DFT results

| Formula | Space group | System | Method | Remark | Result |
|---|---|---|---|---|---|
| Ta6WC7 | P-1 | neutral H interstitial, 42-atom cell | r²SCAN | - | average DOS within approximately ±0.4 eV of the Fermi level 0.308 states/eV per atom |
| LaPdNiGe2 | P4/nmm | (100) surface, 4.2 Å film | optB88-vdW | doubtful: it includes the strain energy of another functional's geometry | surface formation energy 1.4 J/m2 |